According to r2SCAN meta-GGA, the 197Au Mössbauer spectrum of BaAu4Zn2 [I4/mmm, no. 139] has a ΔEQ(Au) of 1.71 mm/s, an EFG tensor eigenvalue Vzz for Au of 15.6 ×10²¹ V/m² and an asymmetry parameter η of the Au EFG tensor of 0.43. At the r2SCAN meta-GGA level, the 197Au Mössbauer spectrum of Fe2Pt9Au [P4/mmm, no. 123] shows a ΔEQ(Au) of 0.33 mm/s, an EFG tensor eigenvalue Vzz for Au of 3.14 ×10²¹ V/m² and an asymmetry parameter η of the Au EFG tensor of 0.00. According to r2SCAN meta-GGA, the 197Au Mössbauer spectrum of WPtAu [P4/nmm, no. 129] has a ΔEQ(Au) of 0.72 mm/s, an EFG tensor eigenvalue Vzz for Au of 6.81 ×10²¹ V/m² and an asymmetry parameter η of the Au EFG tensor of 0.00. According to r2SCAN meta-GGA, the 197Au Mössbauer spectrum of Y2PtAu [Pmc21, no. 26] has a ΔEQ(Au) of -2.24 mm/s, an EFG tensor eigenvalue Vzz for Au of -18.7 ×10²¹ V/m² and an asymmetry parameter η of the Au EFG tensor of 0.92. According to r2SCAN meta-GGA, the 193Ir Mössbauer spectrum of Ti3TaIr2 [P4/mmm, no. 123] has a ΔEQ(Ir) of -2.92 mm/s, an EFG tensor eigenvalue Vzz for Ir of -18.9 ×10²¹ V/m² and an asymmetry parameter η of the Ir EFG tensor of 0.00. According to r2SCAN meta-GGA, the 197Au Mössbauer spectrum of Ag2Au2Zn7 [C2/m, no. 12] has a ΔEQ(Au) of 0.89 mm/s, an EFG tensor eigenvalue Vzz for Au of 8.33 ×10²¹ V/m² and an asymmetry parameter η of the Au EFG tensor of 0.13. According to r2SCAN meta-GGA, the 197Au Mössbauer spectrum of CaPdAuSi2 [I-4m2, no. 119] has a ΔEQ(Au) of 0.17 mm/s, an EFG tensor eigenvalue Vzz for Au of 1.64 ×10²¹ V/m² and an asymmetry parameter η of the Au EFG tensor of 0.00. According to r2SCAN+rVV10, the 197Au Mössbauer spectrum of La2AuGaSe5 [Cmc21] has a ΔEQ(Au) of 4.12 mm/s, an EFG tensor eigenvalue Vzz for Au of 38.4 ×10²¹ V/m² and an asymmetry parameter η of the Au EFG tensor of 0.26. According to r2SCAN meta-GGA, the 193Ir Mössbauer spectrum of Li2Mg3Ir2Al [P-4m2, no. 115] has a ΔEQ(Ir) of 0.60 mm/s, an EFG tensor eigenvalue Vzz for Ir of 3.49 ×10²¹ V/m² and an asymmetry parameter η of the Ir EFG tensor of 0.85. According to r2SCAN+rVV10, the 197Au Mössbauer spectrum of AuVTe4 [P21/c, no. 14] has a ΔEQ(Au) of 0.21 mm/s, an EFG tensor eigenvalue Vzz for Au of 1.73 ×10²¹ V/m² and an asymmetry parameter η of the Au EFG tensor of 0.98. According to r2SCAN meta-GGA, the 197Au Mössbauer spectrum of TaAgAu [P4/nmm, no. 129] has a ΔEQ(Au) of -0.92 mm/s, an EFG tensor eigenvalue Vzz for Au of -8.72 ×10²¹ V/m² and an asymmetry parameter η of the Au EFG tensor of 0.00. At the r2SCAN meta-GGA level, the 193Ir Mössbauer spectrum of ScIrAl [Pnma] shows a ΔEQ(Ir) of 1.55 mm/s, an EFG tensor eigenvalue Vzz for Ir of 9.53 ×10²¹ V/m² and an asymmetry parameter η of the Ir EFG tensor of 0.60.